crystal	space group	system	theory	remark	energy of substitution [eV]
BiSb<sub>5</sub>Te<sub>6</sub>	P3m1	S<sub>Te</sub> (site 1 of 6), sublattice concentration 1/18	PBE+D3	doubtful: it includes the strain energy of another functional's geometry	0.00
ordered W<sub>0.5</sub>Mo<sub>0.5</sub>Si<sub>2</sub>	P2	Ga<sub>Si</sub> (site 4 of 8), sublattice concentration 1/24	PBE	-	0.13
ordered Sn<sub>0.75</sub>Ge<sub>0.25</sub>O<sub>2</sub>	Cmmm	substitutional vanadium impurity at the Sn site (site 1 of 2), sublattice concentration 1/6	PBE	-	-1.89
Al	-	Si<sub>Al</sub>, sublattice concentration 1/27	SevenNet-0 (machine-learned potential)	-	0.28
ordered Sn<sub>0.125</sub>Si<sub>0.375</sub>Ge<sub>0.5</sub>	P3m1	Al<sub>Sn</sub>, sublattice concentration 1/4	LDA	-	-0.29
ilmenite-type LiAsO3	R-3	Sn substituting for As, 1 in 8	PBEsol	doubtful: it includes the strain energy of another functional's geometry	1.14
GaTe	P-3m1	Zn<sub>Ga</sub>, sublattice concentration 1/18	SevenNet-l3i5 (machine-learned potential)	-	0.01
Sc<sub>6</sub>CdIn	P-6m2	Zr<sub>Sc</sub> (site 2 of 2), sublattice concentration 1/18	PBE	doubtful: it includes the strain energy of another functional's geometry	0.22
LaCu<sub>2</sub>InO<sub>4</sub>	P-1	Sn<sub>In</sub>, sublattice concentration 1/4	AM05	doubtful: it includes the strain energy of another functional's geometry	0.82
AgAlSe<sub>2</sub>	I2<sub>1</sub>2<sub>1</sub>2<sub>1</sub>	Pb<sub>Ag</sub>, -1.5% biaxial strain in the (100) plane, 1/8 doping	PBE+D3(BJ)	doubtful: it includes the strain energy of another functional's geometry	1.44
ordered Cd<sub>0.75</sub>Zn<sub>0.25</sub>S<sub>0.5</sub>Te<sub>0.5</sub>	Cmm2	Au<sub>Zn</sub>, sublattice concentration 1/4	r2SCAN	-	2.17
PbNbO<sub>3</sub>	Pm-3m	Ga<sub>Pb</sub>, sublattice concentration 1/8	SCAN	doubtful: it includes the strain energy of another functional's geometry	-0.58
ordered PbSn<sub>2</sub>Se<sub>1.5</sub>Te<sub>1.5</sub>	P2/m	In<sub>Sn</sub> (site 2 of 2), sublattice concentration 1/8	PBE	doubtful: the cells may differ in a second way, such as a distortion that only some of them made, so their differences needn't come from the stated change	-0.01
HfZrMo4	F-43m	V substituting for Zr, 1 in 4	optB88-vdW	doubtful: it includes the strain energy of another functional's geometry	1.56
La<sub>3</sub>GdPt<sub>4</sub>Bi<sub>4</sub>	P-43m	Zn<sub>Pt</sub>, sublattice concentration 1/8	PBE	doubtful	2.12
MoP	P3m1	As<sub>P</sub>, sublattice concentration 1/18	PBEsol	-	1.05
ordered GaTe<sub>0.25</sub>Se<sub>0.25</sub>S<sub>0.5</sub>	P3m1	Br<sub>Se</sub>, sublattice concentration 1/4	optB88-vdW	doubtful: it includes the strain energy of another functional's geometry	0.69
defect chalcopyrite ZnGa<sub>2</sub>Te<sub>4</sub>	I-4	Pb<sub>Ga</sub> (site 1 of 2), sublattice concentration 1/10	PET-OMAD-S (machine-learned potential)	-	1.07
WMo3STe7	Pm	As substituting for S, 1 in 4	LDA	doubtful: it includes the strain energy of another functional's geometry	1.54
ScInAl2N4	I-4	Sn substituting for In, under -1% of biaxial strain in the (001) plane, 1 in 4	MACE-MPA-0+D3(BJ) (machine-learned potential)	-	0.18
InTe	P6<sub>3</sub>/mmc	Pb<sub>In</sub>, sublattice concentration 1/16	r2SCAN+rVV10	doubtful: it includes the strain energy of another functional's geometry	1.11
Sm-type Li	-	Y<sub>Li</sub> (site 1 of 2), sublattice concentration 1/48	SevenNet-l3i5 (machine-learned potential)	-	0.88
GaAlAsSb	R3m	Ge substituting for Al, 1 in 7	r2SCAN	-	1.78
HgZnS2	Cm	Br substituting for S (site 3 of 6), 1 in 18	MACE-MPA-0+D3(BJ) (machine-learned potential)	-	-0.12
PtPd<sub>3</sub>Te<sub>4</sub>Se<sub>4</sub>	P3m1	S<sub>Se</sub> (site 2 of 4), sublattice concentration 1/12	PBE	-	0.26
ordered W<sub>0.25</sub>Mo<sub>0.75</sub>Se<sub>0.5</sub>Te<sub>1.5</sub>	Imm2	As<sub>Se</sub>, sublattice concentration 1/4	WC	doubtful: it includes the strain energy of another functional's geometry	1.27
Ta2Si	I4/mcm	Ni substituting for Si, 1 in 8	PBE	doubtful: it includes the strain energy of another functional's geometry	0.32
ordered PtSSe<sub>0.5</sub>Te<sub>0.5</sub>	P3m1	P<sub>Se</sub>, sublattice concentration 1/4	r2SCAN+rVV10	doubtful: it includes the strain energy of another functional's geometry	0.25
Pb<sub>3</sub>S<sub>2</sub>Te	P-3m1	As<sub>Te</sub>, sublattice concentration 1/4	LAK	doubtful: it includes the strain energy of another functional's geometry	1.72
ZrGeO<sub>4</sub>	F222	N<sub>O</sub> (3-fold site), biaxially strained by +1.5% in the ordered crystal's own (110) plane, 1 out of 20	PBE	doubtful: it includes the strain energy of another functional's geometry	4.93
In4SbAs3	P-43m	Sn substituting for Sb, 1 in 4	PBE	doubtful: it includes the strain energy of another functional's geometry	0.88
YScO<sub>3</sub>	R32	F<sub>O</sub> (site 1 of 2), sublattice concentration 1/18	r2SCAN	-	1.55